Computed values

According to DFT-r2SCAN, substitutional V on the Si site at the (111) extrinsic stacking fault in silicon (Si) (space group Fd3̄m, No. 227) (charge state +1) (remark: an electronic state is unsure; the charge may not stay on the guest; the cell has no gap, so the charge may not stay on the guest) has a magnetic moment of V at the site nearest the fault plane of 1.29 Bohr magnetons and a magnetic moment of V far from the fault of 1.21 Bohr magnetons. At the optB86b-vdW on r²SCAN geometries level, vanadium diffusing by the vacancy mechanism in niobium nitride Nb₄N₃ (space group I4/mmm, No. 139) (substitutional on the Nb site, paired with V_Nb) shows a magnetic moment of V at the transition state of 0 Bohr magnetons.